DFT results

When silver is calculated with EAM (force field), the bulk modulus is 104 GPa. In the lab, it shows a bulk modulus of 101 GPa (fcc, 298 K).

When NaAuC2N2 (space group No. 148) is calculated with MACE-MPA-0 (machine-learned potential), the bulk modulus is 26 GPa.

We ran GGA-PBEsol on Ba2SrTi3O9 (space group No. 164) and found that its bulk modulus is 182 GPa.

We ran SevenNet-l3i5 (machine-learned potential) on TiMoCoAl5 (space group P4/mmm) and found that its bulk modulus is 130 GPa.

We ran PBE+U on HfNF (space group No. 216) and found that its bulk modulus is 240 GPa.

When NbW3CN3 (space group No. 156) is calculated with PET-MAD-S 1.6 (machine-learned potential), the bulk modulus is 297 GPa.

When PbZnSSe (space group No. 123) is calculated with PET-OMat-S (machine-learned potential), the bulk modulus is 53 GPa.

We ran rVV10 on GeBi2Sb2Te7 (space group No. 164) and found that its bulk modulus is 36 GPa.

When HgBa2Ca2Pd3O8 (space group P4/mmm) is calculated with PET-OMat-S (machine-learned potential), the bulk modulus is 85 GPa.

When ordered Hg0.5Cd0.5Te (space group No. 160) is calculated with GGA-PBEsol, the bulk modulus is 42 GPa.

When ordered W0.5Mo0.5Al5 (space group No. 149) is calculated with EAM (force field), the bulk modulus is 69 GPa.

We ran GFN1-xTB (tight binding) on Ge3C (space group No. 156) and found that its bulk modulus is 95 GPa.

When TiWNi2Si4 (space group No. 10) is calculated with PET-OMat-S (machine-learned potential), the bulk modulus is 159 GPa.

We ran GGA-PBE on AuScTe2 (space group R3m) and found that its bulk modulus is 11 GPa.

We ran DFT-LDA on silicon (space group No. 206) and found that its bulk modulus is 92 GPa. Measurements on it find a bulk modulus of 117 GPa (Si-III (bc8), pressure derivative fixed at 5, compression).

We ran MACE-MPA-0 (machine-learned potential) on In5AlPSb5 (space group No. 8) and found that its bulk modulus is 44 GPa.